Simulation summary

## reaction Ru(Me-amd)2(CO)2* → Ru(Me-amd)(CO)2* + Me-amd* on Ru(0001) precovered with 5.0 CH3 per nm², 1.59 nm² cell, Me-amd: N,N'-dimethylacetamidinate
optB88-vdW//rev-vdW-DF2 results
remark: the same calculation in rev-vdW-DF2 missed its lab check on clean surfaces' barriers; any barrier to entering the layer is left out; DFT didn't follow the whole path
energy of the transition state relative to the gas-phase reactant: -1.92 eV

## low-cristobalite SiO2(101) (single-silanol coverage: 4.9 nm⁻²), band of the Si-O stretch of OH bonded to Si (mixed with the motion of the slab's own bonds; bend of OH bonded to Si; the lower in wavenumber of 2 such; 2 modes per cell) at the reacting site after the step Mg-O-H* + HfCl4 → Mg-O-HfCl3* + HCl (earlier: MgCp2 binds at O-H and loses Cp as CpH, then H2O replaces the grafted group's Cp with OH, releasing CpH), slab model with a cell area of 1.6 nm²
r2SCAN+rVV10 results
remark: such values missed their lab check in r2SCAN+rVV10; the product may have lower forms
harmonic wavenumber of the band's lowest mode: 926 cm-1
harmonic wavenumber of the band's highest mode: 932 cm-1

## a (111) superlattice of perovskite BaTiO3 and BaSnO3, 2 and 2 cation planes in turn, stress-free, space group R-3m, pseudocubic axes a ≤ b ≤ c, single domain at 0 K and fixed strain
r2SCAN+rVV10 with PBEsol's Born charges and ε∞ results
remark: this method missed its lab check; its symmetry isn't settled
permittivity between fields of ±1 MV/cm (normal to the layers): 39.1
polarization induced by 1 MV/cm (normal to the layers): 3.38 μC/cm²
energy density stored at 1 MV/cm (normal to the layers): 1.69 J/cm³

## unmodified silver (111), ordered monolayer of the sulfonic acid C10H5F17O3S (R-SO3H → RSO3* + ½ H2, R = 1H,1H,2H,2H-perfluorodecyl), 2.32 molecules/nm², 1 per cell
rev-vdW-DF2 results
remark: this kind of calculation missed its lab check; such tilts were far too large
tilt of the tails from the surface normal: 56 degrees

## bare bixbyite In2O3(111), surface O atom (bonded to H and 3 In; 0.1 Å above the adsorbate-free surface's top heavy atom) beside reacted H2O2 (split into HO2 (on In) and H (on O)), coverage 0.56 per nm²
r2SCAN ΔSCF on r2SCAN+rVV10 geometries results
remark: other products may be lower
core-level O 1s binding energy (from the vacuum level of the adsorbate-free surface, calibrated to one measured line): 537.15 eV
core-level O 1s binding-energy shift (relative to the substrate's own line): 2.21 eV
initial-state part of the O 1s shift (relative to the substrate's own line): 1.05 eV
final-state (screening) part of the O 1s shift (relative to the substrate's own line): 1.16 eV

## interstitial O near the interface of amorphous ZrO2 on amorphous Al2O3, 2.6 Å into the amorphous Al2O3 from interface 2, bonded to 2 Al + 1 O at charge +2, bonded to 3 Al at charge -2, Fermi level at the VBM of amorphous ZrO2, against O2 molecules
HSE06 results
remark: one site in one model; the defect moves or rebonds away from this site; not converged with the cell's size; its depth differs with its charge; not checked against measurements
formation energy (charge -2): 5.11 eV

## intermediate in the aqueous cleavage of the Si-O bond of Si(GeH3)3-OH (a cluster model of SiGe) by acid hydrolysis with H3O⁺, 3 further explicit waters, etchant at 1 mol/L, associative path; at this point: adduct
B3LYP-D4/C-PCM results
Si-O distance (bond to the leaving group): 2.269 Å

## amorphous In-Ga oxide (In:Ga = 1:5), O atom (bonded to 3 Ga; 1.73 Å from the defect) at interstitial H (charge +1; as a hydroxyl; nearest metals Ga at 2.3 Å, In at 2.4 Å, Ga at 2.5 Å, In at 2.7 Å and Ga at 2.8 Å)
LAK on r2SCAN geometries results
remark: such values missed their lab check; a learned potential made the glass
quadrupole coupling C_Q of ¹⁷O: 5.34 MHz

## WO2(C2H5)Cl* → WO2Cl* + C2H5* on W(110)
optB88-vdW//rev-vdW-DF2 results
remark: this method puts whole depositions too far uphill
reaction energy (each species adsorbed separately): -0.34 eV

## a bilayer of MoSiGeN4 (N-Si-N-Mo-N-Ge-N from the bottom) on MoSi2N4 midway between AbBcBbA BcCaCcB and AbBcBbA CaAbAaC stacking, sites lettered from the bottom, anions in capitals, strained to a common lattice
HSE06-D3(BJ) on r2SCAN+rVV10 geometries results
remark: not checked against measurements; sensitive to the layer spacing, which this method didn't relax
energy relative to AbBcBbA BcCaCcB stacking: 18.19 meV per unit cell

## Ir in place of one Al atom in the top plane of the Al/Ir-terminated IrAl(110) surface
BEEF-vdW on rescaled rev-vdW-DF2 geometries results
remark: the same calculation in rev-vdW-DF2 missed its lab check on pure metals
substitution energy (Ir taken from solid Ir, Al returned to solid Al): 2.84 eV
segregation energy (from the like site 4.4 Å deep, negative if this site is favored): -1.08 eV

## Si-terminated tetragonal MoSi2(112) with Sc substituted for one first-layer Si atom
rev-vdW-DF2 results
remark: this method missed its lab check on pure metals
substitution energy (Sc taken from solid Sc, Si returned to solid Si): -1.02 eV
segregation energy (from the like site 4.4 Å deep, negative if this site is favored): -1.80 eV

## diffusion of the pair of substitutional W and a vacancy on Ni sites along the (110) twin boundary in MnP-type NiSi
PBEsol results
remark: not checked against measurements
segregation energy from the same defect in bulk NiSi (negative if bound): -0.93 eV

## magnesium oxide (MgO), nearest-neighbor Sc_Mg–Li_Mg pair, ground-state configuration in each charge state
HSEsol results
remark: the supercell may bias an open shell's anisotropy; not checked against measurements
lowest principal value of the elastic dipole (positive if it expands the crystal) (charge +1, Fermi level at the valence band top): 3.0 eV
middle principal value of the elastic dipole (positive if it expands the crystal) (charge +1, Fermi level at the valence band top): 4.4 eV
highest principal value of the elastic dipole (positive if it expands the crystal) (charge +1, Fermi level at the valence band top): 5.7 eV

## β-Si3N4(0001) with 6.0 F and 6.0 NH per nm², ligand transfer F* + AlCl(CH3)2 → CH3* + AlFCl(CH3), which hands CH3 to a top Si atom (originally bonded to 3 N and 1 F), 1.50 nm² cell
RPBE//r2SCAN+rVV10 results
remark: r2SCAN+rVV10 missed its lab check on barriers; a higher saddle may lie on the way
activation barrier (from the adsorbed state): 2.06 eV
transition-state energy (relative to the separated reactants): 2.12 eV
reverse barrier (from the adsorbed products): 1.97 eV
overall barrier (largest rise from any state to a later one, desorption included): 2.12 eV

## bare (001)-oriented monoclinic ZrO2 surface, ordered monolayer of the thiol C6H6S (R-SH → RS* + H*, R = phenyl, H* on a surface anion)
rev-vdW-DF2 results
remark: this kind of calculation missed its lab check
packing density with the lowest energy per molecule (out of 2.48 and 3.73): 2.48 molecules/nm²

## rearranged form of fluorinated β-Ga2O3(010), with terminal F and bridging F, in-plane supercell area: 1.37 nm2
HSE06//r2SCAN+rVV10 results
highest occupied level of the slab's upper half (relative to vacuum): -9.92 eV
lowest unoccupied level of the slab's upper half (relative to vacuum): -5.34 eV

## the reaction Al(CH3)3* + NiCl2* → Al(CH3)3Cl* + NiCl* on Ni(111)
harmonic transition-state theory on rev-vdW-DF2 results
remark: this method missed its lab check on barriers; a bond is so stretched that an adsorbate may be little more than its pieces; only an estimate, as no saddle converged
log10 of the backward rate constant in s⁻¹ (300 °C, per site at unit coverages): 10.5

## Ir (Fm-3m), Be on Ir's site
PBEsol on r2SCAN geometries results
remark: not checked against measurements
solution energy (against bulk Be): -0.28 eV

## amorphous In-Zn oxide (In:Zn = 1:1), In atom (bonded to 4 O; to 5 O without the defect; 2.35 Å from the defect) at an O vacancy (charge +2; the missing O was bonded to 3 In and 1 Zn; nearest metals In at 2.0 Å, Zn at 2.2 Å, In at 2.4 Å, In at 2.5 Å and In at 3.5 Å)
r2SCAN results
remark: not checked against measurements; a learned potential made the glass; without the cell's charged background, about 0.2 eV higher per unit of positive charge; with the core hole its sign may differ
initial-state In 1s binding-energy shift (relative to its element's mean in the defect-free film): 0.37 eV
initial-state In 1s binding-energy shift (relative to the same atom without the defect): -0.11 eV

## fluorinated α-Al2O3(0001), with 15.3 bridging F per nm², band of the antisymmetric Al-F stretch of F bonded to two Al (mixed with the Al-F stretch of F bonded to two Al; the higher in wavenumber of 2 such; 2 modes per cell), slab model with a cell area of 1.4 nm²
PBEsol results
remark: such values missed their lab check in r2SCAN+rVV10
harmonic wavenumber (intensity-weighted mean): 568 cm-1

## the reaction Al(CH3)2Cl* → Al(CH3)Cl* + CH3* on Al/Cu-terminated η2-CuAl(001) (axes b < c < a)
rev-vdW-DF2 results
remark: this method missed its lab check
activation barrier from the adsorbed reactant: 0.55 eV
energy of the transition state relative to the gas-phase reactant: -1.06 eV

## BP (space group F-43m) doped with 6.7×10²⁰ cm⁻³ C occupying 1.56% of the B sublattice, periodic neutral impurities, r2SCAN lattice of the undoped host, spin-orbit coupling neglected
TASK on r2SCAN geometries results
remark: not checked against measurements; the Fermi level is uncertain
Fermi level above the conduction band edge: 0.151 eV

## C-for-Si substitutional defect at the coincidence heterointerface between C54 TiSi2(001) and two stacked graphene sheets, most stable site, one solute atom per 0.59 nm², matched at 1:4 surface cells, rotated by 0.1°, graphene strained by -2.8% and -3.4%, with a the shortest axis and c the longest
r2SCAN+rVV10 results
remark: an idealized interface, with no sites tried inside the graphene
shortest C-Si distance from the solute: 1.86 Å
shortest C-Ti distance from the solute: 2.05 Å
Bader charge of the C solute: -1.96 e
Voronoi volume of the C solute: 15.2 Å³